DFT results

tetragonal strontium cobalt tungstate | BLYP (remark: doubtful) | density of states within about 0.2 eV of the Fermi level: 0.460 states/eV per atom | spin polarisation near the Fermi level: -92.69 %